Simulation summary

r2SCAN+rVV10 run on In-substituted wurtzite Al0.75Sc0.25N (16.7% cation-site substitution), stress-free, one quasi-random Al28Sc12In8N48 cell finished: effective coordination number of Al = 4.0, average bond distance of Al to its bonded neighbors = 1.909 angstrom, effective coordination number of In = 4.0, average bond distance of In to its bonded neighbors = 2.129 angstrom, effective coordination number of Sc = 4.0, average bond distance of Sc to its bonded neighbors = 2.084 angstrom
r2SCAN+rVV10 run on planar-constrained hexagonal h-AlN with 16.7% of the cations replaced by B, clamped to the wurtzite phase's (0001) plane at -1% biaxial strain, one quasi-random Al40B8N48 cell finished: effective coordination number of Al = 3.5, average bond distance of Al to its bonded neighbors = 1.815 angstrom, effective coordination number of B = 2.9, average bond distance of B to its bonded neighbors = 1.480 angstrom, effective coordination number of N = 2.8, average bond distance of N to its bonded neighbors = 1.699 angstrom
r2SCAN+rVV10 run on wurtzite AlN with Li on 4.17% of the cation sites and V on 4.17% of the cation sites, stress-free, one quasi-random Al44Li2V2N48 cell finished: effective coordination number of Al = 3.9, average bond distance of Al to its bonded neighbors = 1.886 angstrom, effective coordination number of Li = 3.9, average bond distance of Li to its bonded neighbors = 2.030 angstrom, effective coordination number of V = 3.9, average bond distance of V to its bonded neighbors = 1.820 angstrom
r2SCAN+rVV10 run on Pbcn-phase HfO2 with Al substituting 6.25% of the cations, compensated by O vacancies at 1.56% of O sites, stress-free, one quasi-random Hf30Al2O63 cell finished: effective coordination number of Al = 5.4, average bond distance of Al to its bonded neighbors = 1.908 angstrom, effective coordination number of Hf = 5.8, average bond distance of Hf to its bonded neighbors = 2.076 angstrom, effective coordination number of O = 2.9, average bond distance of O to its bonded neighbors = 2.064 angstrom
r2SCAN+rVV10 run on planar-constrained hexagonal h-AlN with 33.3% of the cations replaced by Lu, clamped to the wurtzite phase's (0001) plane at +1% biaxial strain, one quasi-random Al32Lu16N48 cell finished: effective coordination number of Al = 3.5, average bond distance of Al to its bonded neighbors = 1.879 angstrom, effective coordination number of Lu = 4.4, average bond distance of Lu to its bonded neighbors = 2.146 angstrom, effective coordination number of N = 3.4, average bond distance of N to its bonded neighbors = 1.933 angstrom
r2SCAN+rVV10 run on layered hexagonal (held flat) AlN with In on 8.33% of the cation sites, clamped to the wurtzite phase's (0001) plane at 0% biaxial strain, one quasi-random Al44In4N48 cell finished: effective coordination number of Al = 3.4, average bond distance of Al to its bonded neighbors = 1.818 angstrom, effective coordination number of In = 3.9, average bond distance of In to its bonded neighbors = 2.044 angstrom, effective coordination number of N = 3.3, average bond distance of N to its bonded neighbors = 1.825 angstrom
r2SCAN+rVV10 run on B3-type Al0.67Sc0.33N with Ga at 25% cation-site occupancy, stress-free, one quasi-random Al20Sc16Ga12N48 cell finished: effective coordination number of Al = 4.0, average bond distance of Al to its bonded neighbors = 1.910 angstrom, effective coordination number of Sc = 4.0, average bond distance of Sc to its bonded neighbors = 2.073 angstrom, effective coordination number of Ga = 4.0, average bond distance of Ga to its bonded neighbors = 1.963 angstrom
r2SCAN+rVV10 run on HfO2:Al (tetragonal P42/nmc, 12.5 cat.% Al, compensating V_O at 3.12% of O sites, dopants sequentially filling adjacent cation planes ⊥ polar-phase c axis), stress-free, Hf28Al4O62 cell (remark: the tetragonal cell is distorted, and is tetragonal only on average) finished: effective coordination number of Al = 4.5, average bond distance of Al to its bonded neighbors = 1.823 angstrom, effective coordination number of Hf = 6.4, average bond distance of Hf to its bonded neighbors = 2.120 angstrom, effective coordination number of O = 3.0, average bond distance of O to its bonded neighbors = 2.068 angstrom